Relaxed structures from a DFT study of a neutral Pb atom on Si's site in clean Si(001)-2×1, strained by −1.5% in its plane

They can include metastable forms and reference structures, such as a clean host or a free molecule. Learned potentials proposed many of the starting structures, and made any amorphous part.

A slab (H32PbSi223), relaxed in r2SCAN+rVV10 with the first 64 atoms held:
256
Lattice="15.1441 0 0 0 15.1441 0 0 0 32.5" pbc="T T F"
H 1.122 1.893 6
H 2.664 1.893 6
H 4.908 1.893 6
H 6.45 1.893 6
H 8.694 1.893 6
H 10.236 1.893 6
H 12.48 1.893 6
H 14.022 1.893 6
H 1.122 5.679 6
H 2.664 5.679 6
H 4.908 5.679 6
H 6.45 5.679 6
H 8.694 5.679 6
H 10.236 5.679 6
H 12.48 5.679 6
H 14.022 5.679 6
H 1.122 9.465 6
H 2.664 9.465 6
H 4.908 9.465 6
H 6.45 9.465 6
H 8.694 9.465 6
H 10.236 9.465 6
H 12.48 9.465 6
H 14.022 9.465 6
H 1.122 13.251 6
H 2.664 13.251 6
H 4.908 13.251 6
H 6.45 13.251 6
H 8.694 13.251 6
H 10.236 13.251 6
H 12.48 13.251 6
H 14.022 13.251 6
Si 0 1.893 6.98
Si 3.786 1.893 6.98
Si 7.572 1.893 6.98
Si 11.358 1.893 6.98
Si 0 5.679 6.98
Si 3.786 5.679 6.98
Si 7.572 5.679 6.98
Si 11.358 5.679 6.98
Si 0 9.465 6.98
Si 3.786 9.465 6.98
Si 7.572 9.465 6.98
Si 11.358 9.465 6.98
Si 0 13.251 6.98
Si 3.786 13.251 6.98
Si 7.572 13.251 6.98
Si 11.358 13.251 6.98
Si 0 0 8.354
Si 3.786 0 8.354
Si 7.572 0 8.354
Si 11.358 0 8.354
Si 0 3.786 8.354
Si 3.786 3.786 8.354
Si 7.572 3.786 8.354
Si 11.358 3.786 8.354
Si 0 7.572 8.354
Si 3.786 7.572 8.354
Si 7.572 7.572 8.354
Si 11.358 7.572 8.354
Si 0 11.358 8.354
Si 3.786 11.358 8.354
Si 7.572 11.358 8.354
Si 11.358 11.358 8.354
Si 1.892 0 9.716
Si 5.68 0 9.731
Si 9.465 0 9.722
Si 13.25 0 9.731
Si 1.893 3.785 9.722
Si 5.679 3.785 9.731
Si 9.465 3.786 9.723
Si 13.251 3.785 9.731
Si 1.893 7.572 9.72
Si 5.679 7.572 9.73
Si 9.465 7.572 9.723
Si 13.251 7.572 9.73
Si 1.893 11.359 9.722
Si 5.679 11.359 9.731
Si 9.465 11.359 9.723
Si 13.251 11.359 9.731
Si 1.892 1.888 11.087
Si 5.68 1.892 11.109
Si 9.466 1.892 11.093
Si 13.25 1.892 11.109
Si 1.893 5.68 11.09
Si 5.679 5.679 11.107
Si 9.465 5.679 11.093
Si 13.251 5.679 11.107
Si 1.893 9.465 11.09
Si 5.679 9.465 11.107
Si 9.465 9.465 11.093
Si 13.251 9.465 11.107
Si 1.892 13.256 11.088
Si 5.68 13.252 11.108
Si 9.466 13.252 11.093
Si 13.25 13.252 11.109
Si 0.011 1.888 12.471
Si 3.774 1.886 12.469
Si 7.583 1.892 12.476
Si 11.348 1.892 12.477
Si 0.01 5.679 12.472
Si 3.776 5.679 12.472
Si 7.58 5.678 12.474
Si 11.35 5.679 12.475
Si 0.01 9.464 12.472
Si 3.776 9.466 12.472
Si 7.581 9.465 12.474
Si 11.35 9.466 12.475
Si 0.011 13.256 12.471
Si 3.774 13.259 12.469
Si 7.582 13.252 12.476
Si 11.349 13.252 12.477
Si 0.017 3.782 13.84
Si 3.759 3.779 13.837
Si 7.583 3.786 13.85
Si 0.018 7.572 13.847
Si 3.774 7.572 13.847
Si 7.588 7.572 13.848
Si 11.35 7.572 13.849
Si 0.017 11.361 13.84
Si 3.759 11.366 13.837
Si 7.583 11.358 13.85
Si 0.018 0 13.854
Si 3.779 0 13.855
Si 7.592 0 13.854
Si 11.35 0 13.854
Si 11.339 3.787 13.85
Si 11.339 11.358 13.85
Si 5.689 0 15.205
Si 13.256 0 15.204
Si 5.662 3.771 15.177
Si 13.256 3.779 15.182
Si 5.681 7.572 15.193
Si 9.469 7.572 15.249
Si 13.258 7.572 15.196
Si 5.662 11.373 15.177
Si 13.256 11.365 15.182
Si 1.9 0 15.256
Si 9.472 0 15.258
Si 1.888 3.785 15.251
Si 9.46 3.79 15.257
Si 1.897 7.572 15.252
Si 1.888 11.359 15.251
Si 9.46 11.354 15.257
Si 5.658 5.659 16.533
Si 13.262 5.666 16.545
Si 5.658 9.485 16.533
Si 13.262 9.478 16.544
Si 1.897 1.895 16.64
Si 5.685 1.896 16.566
Si 9.469 1.897 16.643
Si 13.257 1.899 16.562
Si 1.89 5.679 16.638
Si 9.463 5.687 16.643
Si 1.89 9.465 16.638
Si 9.463 9.457 16.643
Si 1.897 13.249 16.64
Si 5.685 13.249 16.567
Si 9.469 13.247 16.643
Si 13.257 13.245 16.562
Si 7.502 5.656 17.943
Si 7.502 9.489 17.943
Si 3.83 1.895 17.977
Si 7.54 1.898 17.984
Si 11.404 1.905 17.976
Si 15.109 1.895 17.977
Si 3.823 5.678 17.973
Si 11.415 5.665 17.958
Si 15.103 5.68 17.977
Si 3.822 9.466 17.973
Si 11.415 9.478 17.958
Si 15.103 9.465 17.977
Si 3.83 13.248 17.978
Si 7.54 13.247 17.984
Si 11.404 13.238 17.976
Si 15.109 13.25 17.978
Si 7.272 7.573 19.232
Si 3.833 0 19.348
Si 11.422 0 19.33
Si 11.534 7.572 19.283
Si 7.509 0 19.356
Si 15.072 0.001 19.352
Si 3.873 3.79 19.353
Si 7.54 3.795 19.363
Si 11.445 3.796 19.365
Si 15.111 3.789 19.353
Si 3.787 7.572 19.352
Si 15.063 7.573 19.357
Si 7.54 11.349 19.363
Si 11.445 11.347 19.365
Si 3.872 11.353 19.353
Si 15.111 11.356 19.353
Si 1.878 0 20.606
Si 9.479 -0.001 20.586
Si 1.924 3.786 20.607
Si 9.496 3.754 20.624
Si 1.851 7.572 20.609
Si 1.924 11.359 20.608
Si 9.496 11.388 20.623
Pb 9.365 7.571 20.67
Si 5.661 0 20.834
Si 13.232 0 20.835
Si 5.711 3.786 20.844
Si 13.287 3.788 20.847
Si 5.711 11.358 20.844
Si 13.287 11.357 20.847
Si 5.585 7.572 20.854
Si 13.253 7.572 20.864
Si 9.493 1.858 21.941
Si 9.493 13.285 21.94
Si 1.903 1.893 21.959
Si 1.89 5.678 21.957
Si 1.89 9.466 21.958
Si 1.903 13.252 21.959
Si 9.461 5.469 22.183
Si 9.462 9.674 22.183
Si 5.691 1.891 22.25
Si 13.255 1.891 22.253
Si 5.676 5.675 22.268
Si 13.245 5.672 22.276
Si 5.676 9.469 22.269
Si 13.246 9.473 22.276
Si 5.691 13.253 22.25
Si 13.255 13.253 22.253
Si 0.11 1.778 23.51
Si 7.708 1.791 23.47
Si 3.696 2.006 23.513
Si 11.264 2.018 23.518
Si 3.674 5.565 23.518
Si 0.107 5.788 23.519
Si 0.107 9.355 23.52
Si 3.674 9.58 23.518
Si 3.695 13.14 23.513
Si 11.264 13.13 23.517
Si 0.11 13.364 23.511
Si 7.708 13.352 23.47
Si 11.305 5.539 23.637
Si 11.306 9.608 23.638
Si 7.6 5.772 23.659
Si 7.601 9.371 23.659
Si 10.382 0.002 24.233
Si 2.802 0.001 24.253
Si 0.998 3.782 24.259
Si 8.552 3.795 24.313
Si 2.787 7.573 24.26
Si 10.401 7.574 24.309
Si 8.554 11.348 24.312
Si 0.996 11.361 24.261
Si 0.591 0 25.009
Si 8.172 -0.001 24.977
Si 3.209 3.782 25.015
Si 0.579 7.571 25.016
Si 3.207 11.363 25.014
Si 10.793 3.734 25.114
Si 8.186 7.572 25.064
Si 10.794 11.414 25.114

A slab (H32PbSi223), relaxed in r2SCAN+rVV10 with the first 64 atoms held:
256
Lattice="15.1441 0 0 0 15.1441 0 0 0 32.5" pbc="T T F"
H 1.122 1.893 6
H 2.664 1.893 6
H 4.908 1.893 6
H 6.45 1.893 6
H 8.694 1.893 6
H 10.236 1.893 6
H 12.48 1.893 6
H 14.022 1.893 6
H 1.122 5.679 6
H 2.664 5.679 6
H 4.908 5.679 6
H 6.45 5.679 6
H 8.694 5.679 6
H 10.236 5.679 6
H 12.48 5.679 6
H 14.022 5.679 6
H 1.122 9.465 6
H 2.664 9.465 6
H 4.908 9.465 6
H 6.45 9.465 6
H 8.694 9.465 6
H 10.236 9.465 6
H 12.48 9.465 6
H 14.022 9.465 6
H 1.122 13.251 6
H 2.664 13.251 6
H 4.908 13.251 6
H 6.45 13.251 6
H 8.694 13.251 6
H 10.236 13.251 6
H 12.48 13.251 6
H 14.022 13.251 6
Si 0 1.893 6.98
Si 3.786 1.893 6.98
Si 7.572 1.893 6.98
Si 11.358 1.893 6.98
Si 0 5.679 6.98
Si 3.786 5.679 6.98
Si 7.572 5.679 6.98
Si 11.358 5.679 6.98
Si 0 9.465 6.98
Si 3.786 9.465 6.98
Si 7.572 9.465 6.98
Si 11.358 9.465 6.98
Si 0 13.251 6.98
Si 3.786 13.251 6.98
Si 7.572 13.251 6.98
Si 11.358 13.251 6.98
Si 0 0 8.354
Si 3.786 0 8.354
Si 7.572 0 8.354
Si 11.358 0 8.354
Si 0 3.786 8.354
Si 3.786 3.786 8.354
Si 7.572 3.786 8.354
Si 11.358 3.786 8.354
Si 0 7.572 8.354
Si 3.786 7.572 8.354
Si 7.572 7.572 8.354
Si 11.358 7.572 8.354
Si 0 11.358 8.354
Si 3.786 11.358 8.354
Si 7.572 11.358 8.354
Si 11.358 11.358 8.354
Si 5.68 -0.001 9.731
Si 9.465 -0.001 9.724
Si 1.892 3.786 9.723
Si 5.679 3.785 9.731
Si 9.465 3.785 9.724
Si 13.252 3.785 9.73
Si 1.892 7.573 9.722
Si 5.679 7.573 9.731
Si 9.465 7.573 9.724
Si 13.252 7.573 9.73
Si 1.89 11.364 9.719
Si 5.68 11.359 9.731
Si 9.464 11.359 9.724
Si 13.253 11.363 9.727
Si 1.891 15.139 9.719
Si 13.254 15.139 9.727
Si 1.885 1.886 11.084
Si 5.679 1.891 11.108
Si 9.465 1.891 11.094
Si 13.259 1.886 11.099
Si 1.892 5.679 11.093
Si 5.677 5.679 11.107
Si 9.467 5.679 11.094
Si 13.253 5.679 11.107
Si 1.885 9.473 11.084
Si 5.679 9.467 11.108
Si 9.465 9.467 11.094
Si 13.26 9.472 11.099
Si 1.894 13.251 11.098
Si 5.679 13.251 11.111
Si 9.464 13.251 11.098
Si 13.251 13.251 11.112
Si 0.009 1.89 12.477
Si 3.766 1.878 12.459
Si 7.58 1.893 12.479
Si 11.362 1.879 12.459
Si 0.009 5.679 12.479
Si 3.775 5.68 12.475
Si 7.58 5.679 12.473
Si 11.353 5.679 12.474
Si 0.009 9.467 12.477
Si 3.766 9.481 12.459
Si 7.58 9.465 12.479
Si 11.362 9.48 12.459
Si 0.009 13.251 12.479
Si 3.779 13.251 12.481
Si 7.58 13.251 12.481
Si 11.349 13.251 12.481
Si 3.758 3.766 13.825
Si 11.368 3.767 13.826
Si 3.749 7.594 13.825
Si 11.36 7.592 13.825
Si 0.009 -0.001 13.856
Si 3.768 0 13.855
Si 7.58 0.001 13.857
Si 11.341 0.001 13.856
Si 0.019 3.784 13.853
Si 7.589 3.789 13.851
Si 0.011 7.574 13.854
Si 7.581 7.569 13.851
Si 0.018 11.358 13.855
Si 3.778 11.358 13.857
Si 7.589 11.357 13.857
Si 11.35 11.358 13.856
Si 5.673 0.001 15.208
Si 5.657 3.759 15.165
Si 9.497 3.76 15.219
Si 13.259 3.784 15.202
Si 5.647 7.602 15.165
Si 9.488 7.599 15.219
Si 13.248 7.574 15.202
Si 5.685 11.356 15.21
Si 13.257 11.359 15.205
Si 13.246 15.143 15.205
Si 9.459 0.002 15.26
Si 1.898 3.784 15.257
Si 1.888 7.572 15.257
Si 1.899 11.358 15.259
Si 9.469 11.356 15.26
Si 1.888 15.143 15.259
Si 5.507 5.681 16.44
Si 9.633 5.68 16.521
Si 1.892 1.892 16.645
Si 5.674 1.896 16.575
Si 9.464 1.896 16.649
Si 13.252 1.892 16.569
Si 1.875 5.678 16.649
Si 13.277 5.679 16.568
Si 1.893 9.464 16.645
Si 5.677 9.463 16.579
Si 9.466 9.463 16.65
Si 13.254 9.466 16.569
Si 1.894 13.25 16.648
Si 5.68 13.252 16.575
Si 9.464 13.251 16.647
Si 13.251 13.251 16.573
Si 3.821 1.889 17.987
Si 7.529 1.855 17.989
Si 11.397 1.888 17.981
Si 15.106 1.892 17.983
Si 3.788 5.679 17.987
Pb 7.531 5.685 18
Si 11.441 5.679 17.983
Si 15.108 5.677 17.989
Si 3.822 9.467 17.988
Si 7.534 9.507 17.994
Si 11.399 9.468 17.982
Si 15.107 9.465 17.984
Si 15.106 13.249 17.987
Si 3.825 13.251 17.988
Si 7.535 13.252 17.991
Si 11.395 13.251 17.985
Si 3.869 -0.001 19.367
Si 11.437 0 19.361
Si 15.11 0 19.361
Si 3.825 3.781 19.362
Si 11.388 3.781 19.354
Si 15.061 3.781 19.364
Si 3.877 7.576 19.364
Si 11.442 7.577 19.357
Si 15.114 7.573 19.361
Si 3.82 11.359 19.366
Si 7.487 11.381 19.373
Si 11.389 11.357 19.361
Si 15.061 11.355 19.363
Si 7.535 15.127 19.368
Si 7.48 3.61 19.504
Si 7.545 7.754 19.513
Si 1.919 0.001 20.622
Si 9.493 0.01 20.624
Si 1.868 3.783 20.62
Si 1.926 7.575 20.621
Si 1.864 11.358 20.622
Si 9.439 11.361 20.629
Si 9.462 3.76 20.662
Si 9.533 7.613 20.675
Si 13.279 -0.001 20.845
Si 13.214 3.779 20.847
Si 13.282 7.572 20.846
Si 13.216 11.353 20.847
Si 5.705 -0.001 20.861
Si 5.614 3.751 20.906
Si 5.681 7.605 20.906
Si 5.642 11.359 20.862
Si 1.898 1.892 21.98
Si 9.496 1.88 22.017
Si 1.895 5.679 21.968
Si 9.461 5.683 21.974
Si 1.9 9.467 21.979
Si 9.498 9.498 22.031
Si 1.886 13.252 21.973
Si 9.461 13.261 21.968
Si 5.658 1.867 22.315
Si 13.246 1.886 22.268
Si 5.681 5.677 22.281
Si 13.248 5.675 22.256
Si 5.658 9.488 22.314
Si 13.252 9.462 22.267
Si 13.241 13.248 22.256
Si 5.67 13.251 22.278
Si 0.1 2.005 23.523
Si 7.678 1.999 23.548
Si 0.099 5.565 23.517
Si 7.681 5.571 23.536
Si 3.677 5.783 23.533
Si 11.254 5.773 23.523
Si 0.103 9.579 23.526
Si 0.087 13.138 23.519
Si 7.676 13.141 23.529
Si 11.246 13.348 23.516
Si 3.667 13.357 23.538
Si 11.278 1.748 23.574
Si 3.665 1.755 23.569
Si 11.291 9.349 23.587
Si 3.667 9.363 23.567
Si 7.674 9.592 23.556
Si 2.783 3.776 24.279
Si 10.382 3.762 24.284
Si 0.984 7.57 24.27
Si 8.565 7.581 24.28
Si 10.379 11.343 24.296
Si 2.76 11.362 24.295
Si 0.973 15.138 24.275
Si 8.573 15.139 24.288
Si 0.568 3.788 25.021
Si 8.167 3.789 25.032
Si 10.777 7.544 25.035
Si 3.189 7.559 25.036
Si 0.545 11.364 25.029
Si 8.158 11.374 25.049
Si 3.173 15.121 25.054
Si 10.785 15.102 25.057

A slab (H32PbSi223), relaxed in r2SCAN+rVV10 with the first 64 atoms held:
256
Lattice="15.1441 0 0 0 15.1441 0 0 0 32.5" pbc="T T F"
H 1.122 1.893 6
H 2.664 1.893 6
H 4.908 1.893 6
H 6.45 1.893 6
H 8.694 1.893 6
H 10.236 1.893 6
H 12.48 1.893 6
H 14.022 1.893 6
H 1.122 5.679 6
H 2.664 5.679 6
H 4.908 5.679 6
H 6.45 5.679 6
H 8.694 5.679 6
H 10.236 5.679 6
H 12.48 5.679 6
H 14.022 5.679 6
H 1.122 9.465 6
H 2.664 9.465 6
H 4.908 9.465 6
H 6.45 9.465 6
H 8.694 9.465 6
H 10.236 9.465 6
H 12.48 9.465 6
H 14.022 9.465 6
H 1.122 13.251 6
H 2.664 13.251 6
H 4.908 13.251 6
H 6.45 13.251 6
H 8.694 13.251 6
H 10.236 13.251 6
H 12.48 13.251 6
H 14.022 13.251 6
Si 0 1.893 6.98
Si 3.786 1.893 6.98
Si 7.572 1.893 6.98
Si 11.358 1.893 6.98
Si 0 5.679 6.98
Si 3.786 5.679 6.98
Si 7.572 5.679 6.98
Si 11.358 5.679 6.98
Si 0 9.465 6.98
Si 3.786 9.465 6.98
Si 7.572 9.465 6.98
Si 11.358 9.465 6.98
Si 0 13.251 6.98
Si 3.786 13.251 6.98
Si 7.572 13.251 6.98
Si 11.358 13.251 6.98
Si 0 0 8.354
Si 3.786 0 8.354
Si 7.572 0 8.354
Si 11.358 0 8.354
Si 0 3.786 8.354
Si 3.786 3.786 8.354
Si 7.572 3.786 8.354
Si 11.358 3.786 8.354
Si 0 7.572 8.354
Si 3.786 7.572 8.354
Si 7.572 7.572 8.354
Si 11.358 7.572 8.354
Si 0 11.358 8.354
Si 3.786 11.358 8.354
Si 7.572 11.358 8.354
Si 11.358 11.358 8.354
Si 5.68 -0.001 9.731
Si 9.464 -0.001 9.724
Si 1.892 3.785 9.722
Si 5.679 3.785 9.731
Si 9.465 3.785 9.724
Si 13.252 3.785 9.73
Si 1.892 7.573 9.723
Si 5.679 7.573 9.731
Si 9.465 7.573 9.724
Si 13.252 7.573 9.73
Si 1.891 11.364 9.719
Si 5.68 11.359 9.731
Si 9.465 11.36 9.724
Si 13.254 11.363 9.727
Si 1.89 15.139 9.719
Si 13.253 15.139 9.727
Si 1.885 1.885 11.084
Si 5.679 1.891 11.108
Si 9.465 1.891 11.094
Si 13.26 1.886 11.099
Si 1.892 5.679 11.093
Si 5.677 5.679 11.107
Si 9.467 5.679 11.094
Si 13.253 5.679 11.107
Si 1.885 9.473 11.084
Si 5.679 9.467 11.108
Si 9.465 9.467 11.094
Si 13.259 9.472 11.099
Si 1.894 13.251 11.098
Si 5.679 13.251 11.111
Si 9.464 13.251 11.098
Si 13.251 13.251 11.112
Si 0.009 1.891 12.477
Si 3.766 1.878 12.459
Si 7.58 1.893 12.479
Si 11.362 1.879 12.459
Si 0.009 5.679 12.479
Si 3.776 5.679 12.475
Si 7.58 5.678 12.473
Si 11.353 5.68 12.474
Si 0.009 9.468 12.477
Si 3.766 9.48 12.459
Si 7.58 9.465 12.479
Si 11.362 9.48 12.459
Si 0.008 13.251 12.479
Si 3.779 13.252 12.481
Si 7.58 13.251 12.481
Si 11.349 13.252 12.481
Si 3.749 3.765 13.825
Si 11.36 3.767 13.825
Si 3.758 7.593 13.825
Si 11.368 7.592 13.825
Si 0.018 -0.001 13.855
Si 3.778 0.001 13.857
Si 7.589 0.001 13.857
Si 11.35 0.001 13.856
Si 0.011 3.784 13.854
Si 7.581 3.789 13.851
Si 0.019 7.574 13.853
Si 7.59 7.568 13.851
Si 0.009 11.359 13.856
Si 3.768 11.359 13.855
Si 7.58 11.357 13.857
Si 11.341 11.358 13.855
Si 5.685 0.002 15.21
Si 13.257 -0.001 15.205
Si 5.647 3.756 15.165
Si 9.488 3.759 15.219
Si 13.248 3.784 15.202
Si 5.658 7.599 15.165
Si 9.497 7.598 15.219
Si 13.259 7.574 15.201
Si 5.673 11.357 15.208
Si 13.246 11.36 15.205
Si 1.899 0 15.259
Si 9.469 0.002 15.26
Si 1.889 3.786 15.258
Si 1.898 7.574 15.257
Si 1.888 11.36 15.259
Si 9.459 11.356 15.26
Si 5.506 5.677 16.441
Si 9.632 5.679 16.521
Si 1.893 1.894 16.645
Si 5.677 1.895 16.579
Si 9.466 1.895 16.65
Si 13.254 1.893 16.569
Si 1.874 5.681 16.649
Si 13.277 5.679 16.568
Si 1.892 9.466 16.645
Si 5.674 9.463 16.575
Si 9.465 9.462 16.649
Si 13.252 9.466 16.568
Si 1.894 13.252 16.648
Si 5.68 13.251 16.575
Si 9.464 13.251 16.647
Si 13.251 13.251 16.573
Si 3.822 1.891 17.988
Si 7.534 1.851 17.995
Si 11.399 1.889 17.982
Si 15.107 1.894 17.984
Si 3.788 5.678 17.987
Pb 7.53 5.674 18
Si 11.441 5.678 17.982
Si 15.108 5.682 17.989
Si 3.821 9.469 17.987
Si 7.53 9.504 17.989
Si 11.397 9.469 17.981
Si 15.105 9.467 17.983
Si 3.825 13.251 17.988
Si 7.535 13.251 17.991
Si 11.395 13.25 17.985
Si 15.106 13.254 17.987
Si 3.82 -0.001 19.366
Si 11.389 0 19.361
Si 15.061 0.004 19.363
Si 3.877 3.782 19.364
Si 11.442 3.78 19.357
Si 15.114 3.786 19.361
Si 3.825 7.577 19.362
Si 11.388 7.576 19.354
Si 15.061 7.578 19.364
Si 3.869 11.359 19.367
Si 7.535 11.376 19.367
Si 11.437 11.358 19.362
Si 15.109 11.358 19.36
Si 7.487 15.122 19.373
Si 7.545 3.605 19.513
Si 7.479 7.749 19.505
Si 1.864 0.002 20.622
Si 1.926 3.784 20.621
Si 1.868 7.577 20.621
Si 9.492 11.346 20.624
Si 1.919 11.358 20.622
Si 9.439 15.139 20.629
Si 9.534 3.744 20.675
Si 9.462 7.596 20.661
Si 13.216 0.004 20.846
Si 13.282 3.787 20.846
Si 13.214 7.579 20.847
Si 13.279 11.359 20.845
Si 5.642 -0.001 20.862
Si 5.68 3.754 20.906
Si 5.613 7.607 20.907
Si 5.705 11.36 20.86
Si 1.899 1.892 21.98
Si 9.497 1.857 22.031
Si 1.895 5.68 21.968
Si 9.461 5.673 21.975
Si 1.898 9.468 21.98
Si 9.495 9.476 22.018
Si 9.461 13.239 21.968
Si 1.886 13.252 21.972
Si 5.657 1.871 22.314
Si 13.252 1.896 22.267
Si 5.681 5.681 22.281
Si 13.247 5.683 22.256
Si 5.657 9.491 22.315
Si 13.245 9.471 22.269
Si 5.67 13.251 22.278
Si 13.241 13.254 22.255
Si 0.102 1.777 23.526
Si 3.677 5.576 23.533
Si 11.254 5.588 23.523
Si 0.1 5.79 23.516
Si 7.681 5.788 23.537
Si 0.099 9.351 23.524
Si 7.677 9.359 23.547
Si 3.667 13.146 23.538
Si 11.246 13.156 23.516
Si 0.088 13.361 23.518
Si 7.676 13.362 23.53
Si 7.673 1.767 23.555
Si 3.666 1.996 23.567
Si 11.292 2.011 23.587
Si 3.664 9.605 23.568
Si 11.277 9.612 23.574
Si 10.378 0.018 24.295
Si 0.981 3.785 24.272
Si 8.566 3.778 24.28
Si 2.786 7.583 24.281
Si 10.378 7.599 24.284
Si 0.973 11.361 24.276
Si 8.572 11.364 24.288
Si 2.76 15.141 24.293
Si 3.187 3.799 25.036
Si 10.778 3.816 25.035
Si 0.571 7.568 25.019
Si 8.164 7.571 25.033
Si 0.545 15.136 25.028
Si 8.157 15.13 25.049
Si 3.173 11.382 25.055
Si 10.784 11.402 25.057
